A Cl atom (bonded to Si, and to Ga of the surface) of intact adsorbed SiMe3Cl on pristine (010) facet of β-phase Ga2O3 (areal coverage of 0.73 per square nanometer) was studied in PBEsol ΔSCF on r²SCAN+rVV10 geometries (remark: not checked against measurements; the surface is metastable, as it has a lower form; at best metastable, as a reacted form is lower), where its Cl 2p3/2 binding energy shift relative to Cl bonded to Si in gas-phase trimethylchlorosilane equals 0.91 eV.

Ta at an Zr site in a-ZrB2 (arithmetic mean over sites) was studied in r²SCAN (remark: a learned potential made the glass), where its q_Bader(Ta) equals 1.19 e, its Bader region volume of the Ta atom equals 14.8 Å3, its magnetic moment of the tantalum atom, m(Ta) equals 0 μ_B and its minimum interatomic distance to Ta equals 2.32 angstrom.